DFT results

r²SCAN predicts that Ge substituting for Ga in AgGaO2 (Pna21) (1 in 8) (remark: doubtful) has a substitution energy E_sub of 0.7 eV.

MACE-MPA-0 (machine-learned potential) predicts that Sb substituting for As (next to 1 Al, 1 Ga and 2 In) in InGaAlAs3 (C2) (1 in 18) has a substitution energy E_sub of 0.6 eV.

rev-vdW-DF2 predicts that P substituting for S in MoSTe (P63mc) (1 in 8) (remark: doubtful) has a substitution energy E_sub of 1.5 eV.

HSE06+D3(BJ) predicts that I substituting for Te in 1T-HfTe2 (P-3m1) (1 in 18) has a substitution energy E_sub of -0.3 eV.